Simulation summary

When cyclo[CH(O)CHCH$_2$CH$_2$CHCH]* → chd* + O* on Rh(100) (chd: 1,3-cyclohexadiene) is calculated with RPBE//rev-vdW-DF2 (remark: not checked against measurements), the surface reaction energy ΔE, each adsorbate in its own cell is -0.59 eV.
When the reaction cyclo[CH2CHCHCHCHCH]* → C6H6* + H* on Si/Ti-terminated Ti5Si3(0001) is calculated with optB88-vdW//rev-vdW-DF2 (remark: not checked against measurements; the program warned about an electronic state), the surface reaction energy ΔE, each adsorbate in its own cell is -1.30 eV.
We ran r²SCAN+rVV10//rev-vdW-DF2 on CH$_3$C(C)(O)O* → CH$_3$C(O)O* + C* on Ir(100) (remark: not checked against measurements) and found that its surface reaction energy ΔE, each adsorbate in its own cell is -1.58 eV.
We ran RPBE//r²SCAN+rVV10 on the ligand transfer Cl* + HBr → Br* + HCl, which hands Br to a top Hf atom (originally bonded to 4 O and 3 Cl) on chlorinated m-HfO$_2$(-111) with 9.2 Cl/nm² (surface unit cell of 1.31 nm²) (remark: not checked against measurements; a far lower form of the product probably exists; includes the strain of a crowded layer) and found that its energy of the separated products relative to the separated reactants is 0.11 eV, its reaction energy before product desorption, relative to the separated reactants is 0.14 eV and its ΔE$_{des}$ of the gaseous product is -0.03 eV.
We ran optB88-vdW//rev-vdW-DF2 on the Ni(CO)$_3$* fragmentation step giving Ni(CO)$_2$* + CO* on an Ni(111) slab (remark: this method puts whole depositions too far uphill) and found that its surface reaction energy ΔE, each adsorbate in its own cell is -0.14 eV.
When the reaction F* + H* → HF(g) (recombinative desorption) at the two atoms of one dimer (Si-F and Si-H) on otherwise Cl-covered Si(001)-2×1 (2.36 nm² cell) is calculated with HSE06-D3(BJ)//r²SCAN+rVV10 with a CCSD(T) cluster correction (remark: not checked against measurements), the E(separated products) − E(initial state) is 3.12 eV, the reaction energy with the products still adsorbed is 2.75 eV and the volatile by-product desorption energy is 0.37 eV.
When the reaction HfH(NH2)(Cp)* → Hf(NH2)(Cp)* + H* on Hf/N-terminated HfN(100) is calculated with rev-vdW-DF2 (remark: this method puts whole depositions too far uphill), the surface reaction energy ΔE, each adsorbate in its own cell is 0.60 eV.
When Si$_2$H$_6$* → 2 SiH$_3$* on Si-terminated tetragonal MoSi$_2$(112) with 4.8 Cl/nm² preadsorbed (1.24 nm² surface supercell) is calculated with optB88-vdW//rev-vdW-DF2 (remark: not checked against measurements; the surface itself rearranges; the layer rearranges into a higher form than its reference, and a lower one may exist), the surface reaction energy ΔE, each adsorbate in its own cell is -0.43 eV.
We ran RPBE//rev-vdW-DF2 on the splitting of surface-bound SiHCl$_3$ into adsorbed SiHCl$_2$ and one chlorine adatom on the silicon-terminated (111) face of CoSi$_2$ precovered with 5.4 cobalt atoms per square nanometer (1.12 nm² surface supercell) (remark: not checked against measurements; it may split as it lands) and found that its surface reaction energy ΔE, each adsorbate in its own cell is -1.51 eV.
We ran optB88-vdW//rev-vdW-DF2 on the reaction Al(CH3CH(CH2)CH3)2(hfac)* → Al(CH3CH(CH2)CH3)(hfac)* + CH3CH(CH2)CH3* on Al/Cu-terminated η2-CuAl(001) (axes b < c < a) (hfac: hexafluoroacetylacetonate) (remark: this method puts whole depositions too far uphill) and found that its surface reaction energy ΔE, each adsorbate in its own cell is -0.77 eV.
When the reaction N2H4* → 2 NH2* on Ru(10-15) precovered with 2.2 tmm per nm² (1.35 nm² cell, tmm: trimethylenemethane) is calculated with RPBE//rev-vdW-DF2 (remark: not checked against measurements; the layer rearranges into a lower form than its reference; the layer has a lower arrangement that the search missed; the search may have missed a lower arrangement of the layer), the surface reaction energy ΔE, each adsorbate in its own cell is -3.02 eV.
When the reaction Al(CH3)3(g) → Al(CH3)2* + CH3* (dissociative adsorption; Al(CH3)2 goes to the N rest atom and CH3 to the Al adatom) at an adatom and the nearest rest atom (bare Al and bare N) on clean AlN(000-1)-(2×2) with Al adatoms (surface cell area 1.00 nm²) is calculated with ωB97M-V//r²SCAN+rVV10 (remark: not checked against measurements; other bonds change too), the reaction energy ΔE, separated reactants → product is -5.75 eV.
We ran RPBE//rev-vdW-DF2 on the reaction Ti(N(CH3)2)3(Cp)* → Ti(N(CH3)2)2(Cp)* + N(CH3)2* on N/Ti-terminated TiN(100) (remark: this method puts whole depositions too far uphill) and found that its surface reaction energy ΔE, each adsorbate in its own cell is -1.45 eV.
We ran r²SCAN+rVV10 on the reaction O-H* + O-SiH3* → (O)2SiH2* + H2 (later ligand exchange; following O-H* + SiH3(NiPr2) → O-SiH3* + HNiPr2; the grafted Si is bonded to one O of the surface) on α-cristobalite SiO2(101) with 4.9 single silanols per nm² (1.63 nm² cell) (remark: not checked against measurements) and found that its E(separated products) − E(initial state) is -0.65 eV, its reaction energy with the products still adsorbed is -0.70 eV and its volatile by-product desorption energy is 0.05 eV.
When the reaction CuI* → Cu* + I* on Al-terminated θ-CuAl2(001) precovered with 6.2 C2H5 per nm² (1.46 nm² cell) is calculated with optB88-vdW//rev-vdW-DF2 (remark: this method puts whole depositions too far uphill; the surface itself rearranges; the layer rearranges into a higher form than its reference, and a lower one may exist; the layer rearranges into a lower form than its reference; an adsorbed atom has sunk below the surface; the layer has a lower arrangement that the search missed), the surface reaction energy ΔE, each adsorbate in its own cell is -0.13 eV.
We ran RPBE//rev-vdW-DF2 on bond scission in Ni(CO)$_2$* to give Ni(CO)* and CO* on Si-terminated NiSi$_2$(111) with a pre-existing Ni adlayer of 15.6 atoms per nm² (1.15 nm² surface supercell) (remark: this method puts whole depositions too far uphill) and found that its surface reaction energy ΔE, each adsorbate in its own cell is 0.03 eV.